formula; symmetry; method; result
Y2MnRu3; #166; r2SCAN meta-GGA; "number of 4d electrons per yttrium atom in filled states 2.1; Y 4d-band center vs. EF (occupied states) -2.10 eV; number of 3d electrons per manganese atom in filled states 5.5; Mn 3d-band center vs. EF (occupied states) -2.79 eV; number of 4d electrons per ruthenium atom in filled states 7.4; Ru 4d-band center vs. EF (occupied states) -2.27 eV"
Sr2RhCu3As4; #115; r2SCAN meta-GGA; "number of 4d electrons per rhodium atom in filled states 8.5; Rh 4d-band center vs. EF (occupied states) -2.40 eV; number of 3d electrons per copper atom in filled states 9.7; Cu 3d-band center vs. EF (occupied states) -3.40 eV; number of 4s electrons per arsenic atom in filled states 1.7; As 4s-band center vs. EF (occupied states) -11.41 eV"
GdGeSbO6; #149; r2SCAN meta-GGA; "number of 4p electrons per germanium atom in filled states 0.9; centre of gravity of the occupied Ge 4p states with respect to the top of the valence band -3.98 eV; number of 5s electrons per antimony atom in filled states 0.7; centre of gravity of the occupied Sb 5s states with respect to the top of the valence band -7.41 eV; number of 5p electrons per antimony atom in filled states 1.1; centre of gravity of the occupied Sb 5p states with respect to the top of the valence band -4.09 eV"
Ca2AgGa3Al4; #115; r2SCAN meta-GGA; "number of 3p electrons per aluminum atom in filled states 2.3; Al 3p-band center vs. EF (occupied states) -3.46 eV"
La2Mg4NiCu; #38; r2SCAN meta-GGA; "number of 5d electrons per lanthanum atom in filled states 2.9; La 5d-band center vs. EF (occupied states) -1.69 eV; number of 4f electrons per lanthanum atom in filled states 0.2; La 4f-band center vs. EF (occupied states) -1.19 eV; number of 3d electrons per nickel atom in filled states 9.0; Ni 3d-band center vs. EF (occupied states) -1.67 eV"
NbV2S; Cmcm; r2SCAN meta-GGA; "number of 4d electrons per niobium atom in filled states 4.4; Nb 4d-band center vs. EF (occupied states) -2.64 eV; number of 3d electrons per vanadium atom in filled states 4.1; V 3d-band center vs. EF (occupied states) -2.11 eV; number of 3p electrons per sulfur atom in filled states 4.3; S 3p-band center vs. EF (occupied states) -7.30 eV"
UNpBr6; #12; r2SCAN+rVV10; "number of 4p electrons per bromine atom in filled states 5.3; centre of gravity of the occupied Br 4p states with respect to the top of the valence band -3.93 eV"
LaPd6Ga4; #187; r2SCAN meta-GGA; "number of 4s electrons per gallium atom in filled states 1.2; Ga 4s-band center vs. EF (occupied states) -6.76 eV; number of 4p electrons per gallium atom in filled states 2.1; Ga 4p-band center vs. EF (occupied states) -3.47 eV"
Ba3Sr4Au4; Immm; r2SCAN meta-GGA; "number of 5p electrons per barium atom in filled states 6.0; Ba 5p-band center vs. EF (occupied states) -14.50 eV; number of 5d electrons per gold atom in filled states 9.9; Au 5d-band center vs. EF (occupied states) -4.61 eV"
Se2O2F2; #5; r2SCAN+rVV10; "number of 4p electrons per selenium atom in filled states 2.4; centre of gravity of the occupied Se 4p states with respect to the top of the valence band -5.17 eV; number of 2p electrons per oxygen atom in filled states 4.6; centre of gravity of the occupied O 2p states with respect to the top of the valence band -3.62 eV; number of 2p electrons per fluorine atom in filled states 5.4; centre of gravity of the occupied F 2p states with respect to the top of the valence band -4.88 eV"
TaNiAs; #62; r2SCAN meta-GGA; "number of 5d electrons per tantalum atom in filled states 4.3; Ta 5d-band center vs. EF (occupied states) -3.34 eV; number of 3d electrons per nickel atom in filled states 8.9; Ni 3d-band center vs. EF (occupied states) -2.73 eV; number of 4s electrons per arsenic atom in filled states 1.5; As 4s-band center vs. EF (occupied states) -13.49 eV"
Rb3BeH5; I4/mcm; r2SCAN meta-GGA; "number of 4p electrons per rubidium atom in filled states 6.0; centre of gravity of the occupied Rb 4p states with respect to the top of the valence band -10.69 eV; number of 1s electrons per hydrogen atom in filled states 1.3; centre of gravity of the occupied H 1s states with respect to the top of the valence band -1.74 eV"
Ba4Ag2Zn; #139; r2SCAN meta-GGA; "number of 5p electrons per barium atom in filled states 6.0; Ba 5p-band center vs. EF (occupied states) -14.46 eV; number of 4d electrons per silver atom in filled states 9.9; Ag 4d-band center vs. EF (occupied states) -4.87 eV; number of 3d electrons per zinc atom in filled states 10; Zn 3d-band center vs. EF (occupied states) -7.20 eV"
Ba5LaIn6; Immm; r2SCAN meta-GGA; "number of 5s electrons per indium atom in filled states 1.5; In 5s-band center vs. EF (occupied states) -5.02 eV; number of 5p electrons per indium atom in filled states 2.5; In 5p-band center vs. EF (occupied states) -1.12 eV"
La6RuIrAu2; #14; r2SCAN meta-GGA; "number of 5d electrons per iridium atom in filled states 8.0; Ir 5d-band center vs. EF (occupied states) -2.98 eV; number of 5d electrons per gold atom in filled states 9.5; Au 5d-band center vs. EF (occupied states) -4.98 eV"
Cu2SbTe2; #194; r2SCAN+rVV10; "number of 5s electrons per tellurium atom in filled states 1.9; Te 5s-band center vs. EF (occupied states) -11.34 eV; number of 5p electrons per tellurium atom in filled states 4.4; Te 5p-band center vs. EF (occupied states) -2.96 eV"